Calculated properties

Compound	Symmetry	Case	Theory	Remark	Result
clean rutile TiO2(110)	-	ordered monolayer of the carboxylic acid C7H5F9O2 (R-COOH → RCOO* + H*, R = 1H,1H,2H,2H-perfluorohexyl, H* on a surface anion), 2.61 molecules per nm², 1 per cell	rev-vdW-DF2	not checked against measurements; sensitive to the slab's thickness	ΔE_rxn per molecule (vs uncoated surface + gas, negative if favourable) -2.22 eV; reaction energy per unit area relative to the uncoated surface and gas-phase molecules (negative = favorable) -5.8 eV/nm²
molybdenum monocarbide	P-6m2	lanthanum diffusing by the vacancy mechanism, on Mo's site, paired with a vacancy of Mo	optB86b-vdW on r2SCAN geometries	not checked against measurements; activation energies built on it missed their lab check	migration barrier in all three dimensions 4.46 eV; peak energy of the highest impurity–vacancy exchange step, measured from the most strongly bound impurity–vacancy pair 0.62 eV
Zn/W co-doped tetragonal ZrO2 (P42/nmc) with 6.25% Zn and 6.25% W on the cation sites	-	stress-free, one quasi-random Zr28Zn2W2O64 cell	r2SCAN+rVV10	-	mean qB(Zn) 1.40 e; mean qB(Zr) 2.69 e; mean qB(W) 3.14 e; mean qB(O) -1.32 e
zincblende gallium phosphide	-	substitutional silicon impurity at the gallium site complexed with a substitutional oxygen impurity at the phosphorus site, charge 0, Cs symmetry, local vibrational mode: the 4th highest of 6, in a phonon gap	DFT-r2SCAN	its lab check passed, but had no case like this	harm. freq. 293 cm-1; ω_harm (¹⁶O→¹⁸O at defect O) 289 cm-1; ω_harm (defect ²⁸Si → ³⁰Si) 292 cm-1
amorphous indium-zinc oxide (1:2 In:Zn)	-	In atom (bonded to 5 O; 3.57 Å from the defect) at an O vacancy holding one H (charge -1; as H on metal; the missing O was bonded to 2 In and 2 Zn; nearest metals Zn at 1.9 Å, In at 2.1 Å, Zn at 2.4 Å, In at 2.5 Å and Zn at 2.9 Å)	DFT-r2SCAN	not checked against measurements; a learned potential made the glass; it may ionize in a larger cell; metals trap two of the electrons, and in HSE06 such forms are almost never as stable as charge +1; includes a lasting rearrangement of the glass; without the cell's charged background, about 0.2 eV higher per unit of positive charge; with the core hole its sign may differ	initial-state In 1s binding energy relative to the average for indium in the defect-free film -0.14 eV; initial-state In 1s core-level binding energy shift relative to the same atom in the defect-free structure 0.08 eV
third transition state in the aqueous cleavage of the B-N bond of B(NH2)(OH)-NHB(NH2)2 (a cluster model of boron nitride) by H3PO4	-	3 further explicit waters, etchant at 1 mol/L, associative path; at this point: B-N breaks	B3LYP-D4/C-PCM	-	length of the B–N bond to the leaving group 2.461 Å; imag. freq. (abs. value) 142 cm-1
gas-phase reaction HfCp2Cl2 + Si(OSiH3)3 → HfCp2Cl + SiCl(OSiH3)3	-	second reactant: a molecular model of an E′ centre, which is a threefold Si with an unpaired electron; surface modeled: silica	r2SCAN-D4//ωB97X-D3(BJ)	not checked against measurements; strong spin-orbit coupling is left out	enthalpy of the doublet transition state relative to the separated reactants at 298 K -0.7 kJ/mol
HfO2	Pca21	F on O's site next to Ti on Hf's site, charge +2, spin 1/2, on the O site with 3 Hf at a mean 2.10 Å, about C1 symmetry, nucleus: O with 3 Hf at 2.05 to 2.17 Å, 2.78 Å from the atom with the most spin	PBEsol on HSE06 geometries	the electron may be partly the host's own	isotropic ¹⁷O hyperfine constant A_iso -3.29 MHz; ¹⁷O anisotropic hfi parameter (A∥ − a)/2 -7.27 MHz; e²qQ/h for ¹⁷O 0.82 MHz; atomic spin population (Voronoi partitioning) 0.045 electrons
wurtzite aluminum nitride	P63mc	substitutional rhenium impurity at the aluminum site, charge +3, spin 1/2, about Cs symmetry, nucleus: Al with 4 N at 1.84 to 1.98 Å, 3.22 Å from the atom with the most spin, mean of 2 alike	PBEsol on HSE06 geometries	the isotropic part lacks core polarization	isotropic hyperfine parameter a for ²⁷Al 21.2 MHz; ²⁷Al anisotropic hyperfine constant b (A∥ = a + 2b) 2.59 MHz
hexagonal gallium nitride	-	fluorine interstitial defect complexed with a substitutional manganese impurity at the gallium site, charge -1, spin 2, about Cs symmetry, nucleus: Ga with 4 N at 1.96 to 2.01 Å and 1 F at 2.04 Å, 3.15 Å from the atom with the most spin, mean of 2 alike	r2SCAN on HSE06 geometries	-	⁶⁹Ga quadrupole coupling constant 6.47 MHz; atomic spin population (Voronoi partitioning) 0.005 electrons
amorphous In-Ga oxide (In:Ga = 1:2)	-	O atom (bonded to 3 Ga; 2.37 Å from the defect) at an O vacancy holding one H (charge -1; as H on metal; the missing O was bonded to 1 In and 3 Ga; nearest metals Ga at 1.4 Å, Ga at 2.0 Å, Ga at 2.3 Å, In at 3.1 Å and Ga at 3.3 Å)	DFT-r2SCAN	not checked against measurements; a learned potential made the glass; metals trap two of the electrons, and in HSE06 such forms are almost never as stable as charge +1; without the cell's charged background, about 0.2 eV higher per unit of positive charge; with the core hole its sign may differ	initial-state O 1s binding energy relative to the average for oxygen in the defect-free film 0.24 eV; initial-state O 1s core-level binding energy shift relative to the same atom in the defect-free structure 0.35 eV
N on O's site near the interface of Al2O3 on GaN(0001)	-	1.8 Å into the amorphous Al2O3 from interface 2, the N face, (000-1), of GaN against Al2O3, at a site bonded to 3 Al	DFT-HSE06	one site in one model; includes a wider rearrangement of the stack; this method missed its lab check	+2/0 CTL relative to the GaN VBM 0.56 eV; (+2/0) charge transition level below the CBM of GaN 2.65 eV; Fermi level above the amorphous Al2O3 VBM at which charge states +2 and 0 have equal formation energy 1.82 eV; (+2/0) charge transition level below the CBM of amorphous Al2O3 3.62 eV
β-Si3N4(0001) with surface densities of 6.0 nm⁻² for NH2 and 6.0 nm⁻² for NH	-	band of the twist of NH2 bonded to two Si (mixed with the Mo-N stretch of N bonded to Mo and Si; one mode per cell) at the reacting site after the step N-H* + MoF6 → N-MoF5* + HF, 1.5 nm² cell	rev-vdW-DF2	not checked against measurements; other bonds also changed, which the equation doesn't show; the product may have lower forms	IR intensity per cell with the field normal to the surface 13 km/mol
amorphous In-Ga oxide (In:Ga = 2:1)	-	In atom (bonded to 5 O and 1 H; to 6 O without the defect; 1.95 Å from the defect) at an O vacancy holding two H (charge 0; as two H on metals; the missing O was bonded to 4 In; nearest metals In at 2.2 Å, In at 2.2 Å, In at 2.3 Å, In at 2.4 Å and Ga at 3.7 Å)	HSE06 on r2SCAN geometries	such values missed their lab check, which had only other elements; a learned potential made the glass	nuclear quadrupole interaction constant C_Q(¹¹⁵In) 240 MHz
dissociation of adsorbed Pt(CH2CHCH2) into adsorbed Pt(CH2CCH2) and H on Pt(111)	-	-	RPBE//rev-vdW-DF2	this method puts whole depositions too far uphill	energy change of the surface reaction, each species adsorbed on its own 0.52 eV
interstitial C near the Si(001)/Si4O5N2 interface	-	0.7 Å into the Si from interface 2, bonded to 1 H + 3 Si at charge +2, bonded to 3 Si at charge -2	DFT-HSE06	one site in one model; the defect moves or rebonds away from this site; this method missed its lab check	energy level above the valence band of silicon for a vertical change of charge state from +2 to +1 0.46 eV; E(q = +1, geometry of q = +2) − E(q = +1, relaxed geometry) 0.31 eV; energy level above the valence band of silicon for a vertical change of charge state from +1 to +2 -0.08 eV; E(q = +2, geometry of q = +1) − E(q = +2, relaxed geometry) 0.23 eV; configuration-coordinate difference ΔQ between the +2 and +1 charge states 2.1 amu^½ Å
Ni2 adsorbed on single-layer 1T-PtSe2	-	-	r2SCAN+rVV10	this method missed its lab check; reactions weren't searched for, so a lower one may exist	ΔE (surface-bond-breaking vs lowest-energy intact configuration) -1.05 eV
α-Al2O3(1-102) after hydroxylation, with 4.1 OH/nm² in terminal and 4.1 OH/nm² in bridging positions	-	C atom (in C2H6Al; bonded to 3 H and Al) of reacted AlMe3 (split into C2H6Al (on Al and O) and CH3 (on Al)), coverage 0.82 per nm²	r2SCAN ΔSCF on r2SCAN+rVV10 geometries	not checked against measurements; other products may be lower	C 1s photoelectron binding-energy shift ΔEb, taking C bonded to 3 H and Al in gaseous (CH3)3Al as zero -1.00 eV; initial-state C 1s CLS (ref.: C bonded to 3 H and Al in gas-phase TMA, AlMe3) -0.11 eV; screening contribution to the C 1s CLS relative to gas-phase trimethylaluminum (C bonded to 3 H and Al) -0.89 eV
initially bare W(110), after adding 7.1 Cl per nm²	-	one impact of a neutral 25 eV Ar atom, incident along the normal, on a line that passes 1.48 Å from Cl 1.9 Å above the top and 0.57 Å from W at the top, slab at 0 K, depths below the host's highest atom, negative above it	r2SCAN molecular dynamics	one trajectory, not a mean	ΔE_pot(t = 1.2 fs) -0.02 eV; ΔE_pot(t = 7.1 fs) 0.06 eV; ΔE_pot(t = 13 fs) 0.77 eV; ΔE_pot(t = 19.2 fs) 3.70 eV; ΔE_pot(t = 26 fs) 7.64 eV; ΔE_pot(t = 34.1 fs) 7.73 eV
zincblende gallium arsenide	-	substitutional gold impurity at the gallium site, neutral, 2 unpaired electrons	PBEsol (partly with r2SCAN force constants) + T-matrix and Boltzmann transport	the same calculation in r2SCAN missed its lab check; leaves out scattering by the defect's spin or reorientation; rough, as its electronic state depends on the k-points	phononic thermal conductivity at 300 K with 1 × 10¹⁷ defects per cubic centimeter 35.7 W/(m K); lattice thermal conductivity κL (300 K, 1e18 defects/cm³) 34.1 W/(m K); lattice thermal conductivity κl (300 K, 1e19 defects/cm³) 27.5 W/(m K); κph (T = 300 K, N_def = 1 × 10²⁰ cm⁻³) 15.7 W/(m K); 300 K lattice thermal conductivity at a defect density of 1E21 cm-3 5.72 W/(m K)
bixbyite yttrium oxide	-	substitutional chlorine impurity at the oxygen site, charge 0, spin 1/2, about C1 symmetry, nucleus: Y with 5 O at 2.18 to 2.44 Å and 1 Cl at 2.64 Å, with the most spin	r2SCAN on HSE06 geometries	-	atomic spin population (Voronoi partitioning) 0.265 electrons
bare Ni(111)	-	surface Ni atom (bonded to 9 Ni, and to C and Co of the adsorbate; 0.1 Å above the adsorbate-free surface's top heavy atom) beside the adsorbed product of the step CoCp(CO)2 → Co(C5H5)(CO)* + CO*, coverage 1.20 per nm²	RPBE ΔSCF on r2SCAN+rVV10 geometries	its lab check passed, but had no case like this; the product may have lower forms; about the mean of a spin-split line	nickel 2p3/2 core-electron binding energy shift (ΔCEBE) from the same level in the substrate 0.10 eV
wurtzite AlN alloyed with Ca and Zr at 16.7% and 16.7% of the cation sites, respectively	-	(0001) film at +1% biaxial strain, one quasi-random Al32Ca8Zr8N48 cell, lowest unconstrained path found for polarization reversal in 48 formula units	r2SCAN+rVV10	-	volume per cation at the transition state 24.63 Å3; transition-state c/a ratio 1.529; calculated band gap Eg (at the transition state) 2.35 eV
C on O's site near the interface of amorphous Al2O3 on amorphous InGaZnO4	-	3.5 Å into the amorphous InGaZnO4 from interface 2	TASK	one site in one model; shallow levels aren't counted; a nearby site is lower; a lower state of another sort isn't counted; includes a wider rearrangement of the stack	stable charge state at the VBM of amorphous InGaZnO4 6 e; stable charge state at the CBM of amorphous InGaZnO4 4 e